UCu4Ag (F-43m): calculated and measured properties

### Band gap
| source | value | notes |
|---|---|---|
| DFT (r2SCAN) | 0.00 eV | calculated |
| experiment | 0 eV | a metal, no gap |